Compound  System  Theory  Remark  Result
initially bare 4H-SiC(11-20), after adsorbing 3.7 Br per nm²  1.07 nm² cell  RPBE//r2SCAN+rVV10  r2SCAN+rVV10 missed its lab check on level shifts  vacuum level shift relative to the unmodified surface, referenced to the electrostatic potential deep in the slab 0.47 eV
Sb_6/β-Si3N4(0001) (bare surface)  before reaction with the surface  GGA-PBEsol  the same calculation in r2SCAN+rVV10 missed its lab check; a larger cell may hold a lower, longer shape; the surface is metastable, as it has a lower form; the flat form isn't level  energy of the non-flat (heaped or upright) geometry referenced to the flat-lying geometry 0.28 eV
w-AlN  platinum interstitial, neutral defects, 1 × 10²⁰ cm⁻³, 300 K, RTA  PBEsol (partly with r2SCAN force constants) + T-matrix and Boltzmann transport  the same calculation in r2SCAN missed its lab check  frequency below which phonons carry 50% of the heat 6.7 THz; phonon mean free path at 50% cumulative thermal conductivity 31 nm
Zn on Hf's site near the interface of amorphous HfO2 on amorphous InGa3Zn2O8  1.0 Å into the amorphous HfO2 from interface 1, at a site bonded to 5 O  HISS  one site in one model; involves a charge at which the stack's own anions bond to each other; the same calculation in HSE06 missed its lab check  (+1/0) charge transition level above the a-InGa3Zn2O8 VBM 2.06 eV
gas-phase protolysis Ti(CH3)2Cp2 + HCl → Ti(CH3)Cp2Cl + CH4  -  PW6B95-D3(BJ)//ωB97X-D3(BJ)  the same calculation in ωB97M-V missed its lab check on activation energies  enthalpy of activation at 298 K (singlet pathway, from separated reactants) 2.8 kJ mol⁻¹
protolytic elimination of CH3OH from Si(OCH3)4 + HI to form SiI(OCH3)3 in the gas phase  -  transition-state theory with Eckart tunneling on PBE0-D3(BJ)//ωB97X-D3(BJ)  the same calculation in ωB97M-V missed its lab check on rates  log10 of the bimolecular rate constant in cm³/(molecule·s) at 100 °C (high-pressure limit) -24.5; log10 of the bimolecular rate constant in cm³/(molecule·s) at 200 °C (high-pressure limit) -22.2; log10 of the bimolecular rate constant in cm³/(molecule·s) at 300 °C (high-pressure limit) -20.7; log10 of the bimolecular rate constant in cm³/(molecule·s) at 400 °C (high-pressure limit) -19.6
Si(111), with one CH3 on each top Si atom  C atom (in C2H4; bonded to 2 H and C, and to Si of the surface) of reacted C2H4 (turned into C3H7 (with CH3 from the slab, on Si)), coverage 0.87 per nm²  r2SCAN ΔSCF on r2SCAN+rVV10 geometries  not checked against measurements; other products may be lower  ΔBE(C 1s) vs. C bonded to 2 H and C in C2H4(g) -2.82 eV; ΔBE_initial-state(C 1s) vs. C bonded to 2 H and C in C2H4(g) -0.30 eV; core-hole screening contribution to the C 1s binding energy shift with respect to C bound to 2 H and another C in gaseous C2H4 -2.52 eV
dissociation of adsorbed Al(CH3)3 into adsorbed Al(CH3)2 and CH3 on mixed Al/Co-terminated CoAl(110) precovered with 14.3 aluminum atoms per nm²  simulation cell of 0.91 nm² in the surface plane  rev-vdW-DF2  this method missed its lab check on clean surfaces' barriers; an adsorbed state may be short-lived; no saddle, as the path falls straight to the products; DFT didn't follow the whole path; the top lies below the separated reactants or products  maximum energy along the proposed path relative to the separately adsorbed products 0.24 eV
bare TiN(100)  I atom (in H2ISi; bonded to Si, and to Ti of the surface) of the adsorbed product of the step SiH2I2 → SiH2I* + I*, coverage 0.86 per nm²  r2SCAN ΔSCF on r2SCAN+rVV10 geometries  not checked against measurements; the program warned about the relaxation's electronic state; the product may have lower forms  I 3d5/2 binding energy shift relative to I bonded to Si in gas-phase SiH2I2 (work function of the adsorbate-free surface added) -3.68 eV; I 3d5/2 BE shift, initial-state part (adsorbate-free surface WF added, reference: I bonded to Si in gas-phase SiH2I2) -1.48 eV; electronic relaxation part of the work-function-corrected iodine 3d5/2 XPS shift vs. I attached to Si in SiH2I2 vapour (Φ of the adsorbate-free surface added) -2.20 eV
a-InGaZnO4 (cooling rate 3 K/ps)  O atom (bonded to 3 Ga; 2.77 Å from the defect) at an O vacancy holding one H (charge -1; as H on metal; the missing O was bonded to 2 Ga and 2 Zn; nearest metals Ga at 1.6 Å, Zn at 1.7 Å, Zn at 2.0 Å, Ga at 2.5 Å and Zn at 3.4 Å)  LAK on r2SCAN geometries  such values missed their lab check; a learned potential made the glass; it may ionize in a larger cell; metals trap two of the electrons, and in HSE06 such forms are almost never as stable as charge +1  ¹⁷O QCC (C_Q) 5.79 MHz
amorphous ternary oxide containing gallium and zinc in a mole ratio of 2 to 1  O atom (neighbours Ga at 1.85 Å (which has 4 O), Ga at 1.88 Å (5 O), Ga at 1.93 Å (4 O); 2.61 Å from the defect) at an O vacancy (charge 0; the missing O was bonded to 2 Ga and 1 Zn; nearest metals Ga at 1.4 Å, Zn at 1.7 Å, Ga at 1.8 Å, Zn at 3.3 Å and Ga at 3.5 Å)  r2SCAN with half a core hole  such values missed their lab check; a learned potential made the glass  change in oxygen K-edge X-ray absorption onset energy from that of the same atom without the defect -1.01 eV; O K-edge absorption centroid shift relative to the same atom without the defect -0.22 eV
polar Pca2₁ HfO2 with cation-site fractions of 3.12% Ba and 6.25% Ta  zero stress, single Hf29Ta2BaO64 SQS, single domain, axis 1 ∥ long axis, axis 3 ∥ P (fluorite reference)  LDA  not checked against measurements  second-order elastic constant C44 92 GPa; second-order elastic constant C55 96 GPa; second-order elastic constant C66 134 GPa